tetragonal FeCo4Pd3 (space group I4/mmm) | PBEsol | mass density: 10.36 g/cm^3 | mean nearest-neighbour distance: 2.563 angstrom | unit-cell parameter a: 3.671 angstrom | c-axis length: 14.53 angstrom | Co–neighbour distance averaged over the 12 closest atoms: 2.587 angstrom
UBiTe (space group P4/nmm) | PBEsol | volume per atom: 28.1 A^3/atom
cubic Sc2RuLi (space group Fm-3m) | optB86b-vdW (remark: doubtful: it includes the strain energy of another functional's geometry) | formation energy from the elements: -0.34 eV/atom
Hg2SeS (space group P-4m2), 1 + 1 superlattice | r2SCAN0 | theoretical VBM–CBM gap: 0.86 eV
orthorhombic RbTlF2 (space group Pmma), (4+4) SL | LDA | CBM effective mass: 0.50 mₑ
trigonal MgZnS2 (space group P3m1), (3+3) SL | PBEsol | elastic-constant Debye temperature T_D: 335.1 K
CaTlSCl, freestanding sheet, bilayer, parallel stacking, Tl over S | LDA (remark: doubtful) | ionization potential (IP): 7.12 eV
tetragonal CrHfN2 (space group I41/amd) | r2SCAN+rVV10 | theoretical VBM–CBM gap: 0.00 eV
CaPbP2 (space group I-42d) | rSCAN (remark: doubtful) | CBM effective mass: 0.65 mₑ
monoclinic Ti2WAl2Ga (space group C2/m) | HSE06 | theoretical VBM–CBM gap: 0.00 eV
Ta4ReWCr2 (space group Pmm2) | r²SCAN | volume per atom: 15.6 A^3/atom
tetragonal ErVS4 (space group I41/amd) | r²SCAN | net spin moment: 0.50 μB/atom